{"formula": "encounter complex in the gas-phase silyl-transfer reaction between NiCl2 and SiH4 yielding Ni(SiH3)Cl and HCl", "case": "S = 1", "xc": "PW6B95-D3(BJ)//ωB97X-D3(BJ)", "remark": "not checked against measurements", "enthalpy at 298 K relative to the separated reactants [kJ/mol]": -25.7}
{"formula": "an intermediate of the gas-phase reaction Al(CH3CH(CH3)O)(CH3)2 + cyclo[OSiH2OSiH2OSiH2] → Al(OSiH2OSiH2OSiH2OCH(CH3)2)(CH3)2", "case": "singlet, with both the old and the new bonds; second reactant: a molecular model of a siloxane ring of three Si; surface modeled: silica", "xc": "r²SCAN-D4//ωB97X-D3(BJ)", "remark": "not checked against measurements", "enthalpy at 298 K relative to the separated reactants [kJ/mol]": -95.8}
{"formula": "intermediate in the gas-phase formation of TiBr3I and AlBrI2 from TiBr4 and AlI3 via ligand exchange", "case": "spin singlet, original and newly formed bonds coexisting", "xc": "r²SCAN-D4//ωB97X-D3(BJ)", "remark": "not checked against measurements", "enthalpy at 298 K relative to the separated reactants [kJ/mol]": -30.3}
{"formula": "gas-phase TaBr5 + AlI3 ligand-exchange product complex before dissociation into TaBr4I and AlBrI2", "case": "calculated as a singlet", "xc": "PBE0-D3(BJ)//ωB97X-D3(BJ)", "remark": "not checked against measurements", "enthalpy at 298 K relative to the separated reactants [kJ/mol]": -91.8}
{"formula": "intermediate in the gas-phase formation of Pt(CH2CHCH2)Cl and SiH2ClCH2CHCH2 from Pt(CH2CHCH2)2 and SiH2Cl2 via ligand exchange", "case": "S = 0, its only reacting bonds being the original Pt–C and the newly formed Pt–Cl", "xc": "PBE0-D3(BJ)//ωB97X-D3(BJ)", "remark": "not checked against measurements", "enthalpy at 298 K relative to the separated reactants [kJ/mol]": 28.3}
{"formula": "product complex of the gas-phase protolysis Ir(C2H4)2Cp + CH3OH → Ir(C2H4)2(CH3O) + CpH", "case": "calculated as a singlet", "xc": "ωB97M-V//ωB97X-D3(BJ)", "remark": "not checked against measurements", "enthalpy at 298 K relative to the separated reactants [kJ/mol]": 95.5}
{"formula": "reactant complex of the gas-phase oxidative addition Ir(MeCp) + H2O → IrH(MeCp)(OH)", "case": "S = 1", "xc": "ωB97M-V//ωB97X-D3(BJ)", "remark": "not checked against measurements; strong spin-orbit coupling is left out", "enthalpy at 298 K relative to the separated reactants [kJ/mol]": -89.4}
{"formula": "intermediate of the gas-phase ligand exchange TiCpCl3 + BH3 → TiHCpCl2 + BH2Cl", "case": "spin singlet, original and newly formed bonds coexisting", "xc": "r²SCAN-D4//ωB97X-D3(BJ)", "remark": "not checked against measurements", "enthalpy at 298 K relative to the separated reactants [kJ/mol]": -59.3}
{"formula": "pre-reaction complex of the gas-phase ligand exchange AlCl3 + SiH2I2 → AlCl2I + SiH2ClI", "case": "calculated as a singlet", "xc": "ωB97M-V//ωB97X-D3(BJ)", "remark": "not checked against measurements", "enthalpy at 298 K relative to the separated reactants [kJ/mol]": -44.5}
{"formula": "the reactant complex of the gas-phase abstraction Ru(C2H5)Cp(CO)2 + OH → Ru(C2H4)Cp(CO)2 + H2O", "case": "doublet", "xc": "PBE0-D3(BJ)//ωB97X-D3(BJ)", "remark": "not checked against measurements", "enthalpy at 298 K relative to the separated reactants [kJ/mol]": -12.1}
{"formula": "reactant complex of the gas-phase ligand exchange Sc(MeCp)3 + AlH3 → ScH(MeCp)2 + AlH2(MeCp)", "case": "calculated as a singlet", "xc": "PBE0-D3(BJ)//ωB97X-D3(BJ)", "remark": "not checked against measurements", "enthalpy at 298 K relative to the separated reactants [kJ/mol]": -81.9}
{"formula": "reactant complex of the gas-phase insertion Al(CH3CH(CH3)O)(CH3)2 + SiH2 → Al(CH3CH(CH3)O)(SiH2CH3)(CH3)", "case": "calculated as a singlet", "xc": "PW6B95-D3(BJ)//ωB97X-D3(BJ)", "remark": "not checked against measurements", "enthalpy at 298 K relative to the separated reactants [kJ/mol]": -74.3}
{"formula": "the reactant complex of the gas-phase abstraction Ti(N(CH3)2)4 + OH → Ti(CH3NCH2)(N(CH3)2)3 + H2O", "case": "doublet", "xc": "ωB97M-V//ωB97X-D3(BJ)", "remark": "not checked against measurements", "enthalpy at 298 K relative to the separated reactants [kJ/mol]": -200.9}
{"formula": "reactant complex of the gas-phase reaction Ru(EtCp)(dmpd) + Si(OH)(NH2)3 → Ru(OSi(NH2)3)(EtCp) + Hdmpd", "case": "singlet; second reactant: a molecular model of a silanol on nitride; surface modeled: silicon nitride; Hdmpd: 2,4-dimethyl-1,3-pentadiene, dmpd: 2,4-dimethylpentadienyl", "xc": "ωB97M-V//ωB97X-D3(BJ)", "remark": "not checked against measurements", "enthalpy at 298 K relative to the separated reactants [kJ/mol]": -37.5}
{"formula": "product-side complex in the gas-phase protolytic ligand exchange RhF6 + N2H4 → Rh(NH2NH)F5 + HF", "case": "quartet spin state", "xc": "r²SCAN-D4//ωB97X-D3(BJ)", "remark": "not checked against measurements", "enthalpy at 298 K relative to the separated reactants [kJ/mol]": -273.9}
{"formula": "gas-phase complex formed between MoO2I2 and NH3 prior to the addition step that gives Mo(NH2O)(OH)I2", "case": "calculated as a singlet", "xc": "r²SCAN-D4//ωB97X-D3(BJ)", "remark": "not checked against measurements", "enthalpy at 298 K relative to the separated reactants [kJ/mol]": -56.7}